First-principles data

Within GGA-PBEsol, Cl-for-Mo substitution at the CSL interface of tetragonal MoSi2(110) and TiN(111) (N-terminated) (Γ = 1/0.71 atoms/nm², 4:9 interface supercell, twisted by 0.1°, TiN lattice strained 0.9% and 0.6%) (remark: not checked against measurements; an idealized interface, with no sites tried inside the TiN; the solute relaxes over 1 Å off that site) is found to have a minimum segregation energy over all sites, relative to a substitutional site in bulk MoSi2 (negative if bound) of -4.32 eV.
Within GGA-PBEsol, Mo substituting for Si at the coincidence interface of tetragonal MoSi2(110) with Si-terminated 3C-SiC(111) (single antisite per 0.71 nm², domain-matched 4:9 in surface cells, rotated 0.1°, residual strain of -2% and -2.3% in the SiC) (remark: not checked against measurements; an idealized interface, with no sites tried inside the SiC) is found to have a minimum segregation energy over all sites, relative to a substitutional site in bulk MoSi2 (negative if bound) of -3.51 eV.